First-principles data

Crystal & Symmetry & Case & Method & Remark & Result \\
\hline
Fe2ScSbS5 & C2/m, no. 12 & - & r2SCAN+rVV10 & - & density 4.28 g/cm³; energy above competing phases 76 meV/atom; cohesive energy 4.47 eV/atom \\
TcSi & P213, no. 198 & - & revTPSS & - & net moment 0.00 μB per atom \\
LaFeSiH & P4/nmm & - & DFT-PBEsol & - & bulk modulus 93 GPa \\
Ti2Cr2GaC3 & P63/mmc, no. 194 & - & DFT-r2SCAN & - & shear modulus 123 GPa; Young's modulus 302 GPa \\
LaNbF7 & P21/c, no. 14 & - & HSE06+D3 & - & calculated band gap 3.88 eV \\
Ag2TiSnO6 & P2, no. 3 & - & r2SCAN+rVV10 & - & volume 12.4 Å³ per atom \\
Ti4CrAl15 & I4/m, no. 87 & - & DFT-PBEsol & - & density 3.54 g/cm³; energy above competing phases 13 meV/atom; states at Fermi level 0.43 per eV per atom \\
magnesium metasilicate & Fddd, no. 70 & - & a fit to the RPA's screening (on r2SCAN's bands) & - & inverse range of the screening 1.48 Å⁻¹ \\
FeGeF7 & Imma, no. 74 & - & r2SCAN+U+rVV10 & - & net moment 0.00 μB per atom \\
YRuSn2 & Pbam & no spin & DFT-r2SCAN & - & volume 21.4 Å³ per atom \\
Be6ZnC2N2 & R-3m, no. 166 & - & DFT-r2SCAN & - & bulk modulus 207 GPa \\
MgPNS2 & R-3 & - & r2SCAN+rVV10 & - & volume 23.0 Å³ per atom \\
BiGaO3 & R3c, no. 161 & - & DFT-r2SCAN & - & electronic permittivity by r2SCAN 5.51 \\
FeScRuO5 & Cc, no. 9 & - & r2SCAN+U & - & volume 11.1 Å³ per atom \\
RaBiO3 & R3, no. 146 & - & DFT-HSE06 & - & calculated band gap 2.70 eV \\
Cu4CrSe5 & P-3m1, no. 164 & - & r2SCAN+rVV10 & the magnetic order is undecided & net moment 0.29 μB per atom \\